Simulation summary

| Crystal | Symmetry | System | Functional | Remark | Result |
|---|---|---|---|---|---|
| ordered NbMoS1.5Se2.5 | P3m1, No. 156 | Cr_Nb (site 2 of 2), 1 of 6 replaced | rVV10 | - | substitution energy 1.16 eV |
| Ca4Mg3 | R-3, No. 148 | - | PET-MAD-S 1.6 (machine-learned potential) | without LO-TO splitting | ω_max(Γ) 201 cm^-1 |
| Zr6BiSb | Pm-3, No. 200 | Ag_Bi, 1 of 4 replaced | HSE06 hybrid DFT | - | electronic density of states near the Fermi level (within about 0.4 eV) 0.973 states/eV per atom |
| NbMo5 | C2/m | (010) surface, 6.7 Å film | WC | doubtful | electronic density of states near the Fermi level (within about 0.2 eV) 1.008 states/eV per atom |
| Ca4RhAg3(10-10) surface | R-3m, No. 166 | 4.4 Å thick | HSEsol | - | theoretical band gap 0.00 eV |
| ordered W0.75Mo0.25Mn2 | P3m1, No. 156 | neutral W_Mn (site 4 of 4), 36 atoms per supercell | GGA-PBEsol | - | electronic density of states near the Fermi level (within about 0.4 eV) 1.223 states/eV per atom |
| marrite (AgPbAsS3) | - | (001) facet, 3.6 Å thick | r2SCAN meta-GGA | - | electron affinity χ 3.54 eV |
| Cu2Te2O5Cl2 | P-4, No. 81 | - | HSEsol | not the ground state; doubtful | theoretical widest band gap in the vicinity of the Fermi level 2.985 eV |
| orthorhombic CuGeO3 | Pmma | sheet, 1 layer | HSE06+D3(BJ) | not the ground state | electron affinity χ 4.67 eV |
| CoPdSi | P4/nmm, No. 129 | - | r2SCAN+rVV10 | doubtful: it includes the strain energy of another functional's geometry | formation energy from the elements -0.47 eV/atom |
| Ag2GeS3(010) surface | Cc, No. 9 | 6.0 Å thick | HSE06 hybrid DFT | - | electron affinity χ 4.18 eV |
| LaPtPdIn | - | (10-10) film, about 8 Å thick | GGA-PBEsol | - | electronic density of states near the Fermi level (within about 0.2 eV) 0.589 states/eV per atom |
| Ag6ZnGa5 | C2/m, No. 12 | neutral V_Ga (next to 6 Ag, 5 Ga and 1 Zn), 36 atoms per supercell | r2SCAN meta-GGA | - | average outward relaxation of the first-neighbor shell around the defect -0.071 Å; maximum displacement of a host atom from its unrelaxed position 0.195 Å |
| Zn3STe2(010) surface | Imm2, No. 44 | 12.4 Å thick | HSE06 hybrid DFT | - | mean NN distance 2.443 Å; z_max − z_min of the slab's atomic positions 10.80 Å; shortest interatomic distance 2.307 Å |
| Sc5GaN6 | Pmmm, No. 47 | neutral V_Sc (site 1 of 3), 48-atom cell, chemical potentials of the pure elements | r2SCAN meta-GGA | - | defect formation enthalpy ΔHf 9.73 eV |
| MgNiAu6 | P4/mmm, No. 123 | neutral Au_Ni, 32-atom cell, chemical potentials of the pure elements | GGA-PBEsol | - | defect formation enthalpy ΔHf -0.29 eV |
| Ba2MnO4 | I4/mmm, No. 139 | Rb_Ba, 1 of 10 replaced | r2SCAN meta-GGA | not the ground state | electronic density of states near the Fermi level (within about 0.4 eV) 0.474 states/eV per atom; spin polarisation in the vicinity of the Fermi level 39.95 %; M_tot per cell 14.04 μ_B; largest on-site spin moment 2.543 μ_B |
| wolframite-type scandium tantalate | P2/c, No. 13 | Cr_Sc, 1 of 4 replaced | PBEsol+DMFT | - | maximum PM-phase persistent d-shell moment 2.945 μ_B; largest instantaneous d-shell magnetic moment 3.077 μ_B |
| ZrCuSn(11-20) surface | P-6m2, No. 187 | 8.8 Å thick | HSE06 hybrid DFT | - | theoretical band gap 0.00 eV |
| VCo3 | P63/mmc, No. 194 | - | GGA-PBEsol | - | formation energy from the elements -0.23 eV/atom |
| dimolybdenum carbide | - | (11-20)-oriented film, film thickness ~10 Å | HSE06 hybrid DFT | - | electronic density of states near the Fermi level (within about 0.2 eV) 0.564 states/eV per atom |
| Co3NiAl4 | P4/mmm, No. 123 | Cu_Co (site 2 of 2), 1 of 12 replaced | r2SCAN meta-GGA | doubtful | M_tot per cell 4.311 μ_B |
| La4InCl5 | P-1 | Se substituting for Cl (site 2 of 3), 1 in 20 | HISS | - | electronic density of states near the Fermi level (within about 0.4 eV) 0.299 states/eV per atom |
| YSc3C2S2 | P3m1, No. 156 | neutral V_C (next to 3 Sc and 3 Y), 32-atom cell, chemical potentials of the pure elements | GGA-PBEsol | - | defect formation enthalpy ΔHf 1.04 eV |
| gray As | R-3m | sheet, 1 layer | DFT-LDA | - | cleaving energy 0.52 J m-2 |
| La2CoSi | R3m | (11-20) surface, 10.1 Å film | HSE06 hybrid DFT | - | theoretical band gap 0.00 eV |
| Mg2Sc6N | Fm-3m | - | r2SCAN meta-GGA | - | cell length a 9.136 Å; density 2.895 g/cm³; mean NN distance 2.439 Å; shortest interatomic distance 2.213 Å |
| La3Al2I2 | P-1, No. 2 | neutral V_Al (9-fold site), 28-atom cell, chemical potentials of the pure elements | r2SCAN meta-GGA | - | defect formation enthalpy ΔHf 2.66 eV |
| Zr2Ni7 | C2/m | (001) surface, 6.0 Å film | EAM (force field) | - | γ_surf 2.03 J m-2 |
| ordered Fe3Ga0.2Al0.8 | P4/mmm, No. 123 | Os_Fe (site 3 of 6), dopant: Os, 6.67% | BEEF-vdW | - | electronic density of states near the Fermi level (within about 0.4 eV) 0.679 states/eV per atom; spin polarisation in the vicinity of the Fermi level -36.63 %; M_tot per cell 33.03 μ_B; largest on-site spin moment 2.408 μ_B |
| ordered GaTe0.5Se0.125S0.375 | Pm, No. 6 | - | r2SCAN+D3(BJ) | - | cell length a 6.648 Å; cell length b 3.864 Å; lattice parameter c 16.51 Å |
| Sr2HfS4 | Pbam, No. 55 | - | PET-MAD-S 1.6 (machine-learned potential) | - | K0 59 GPa |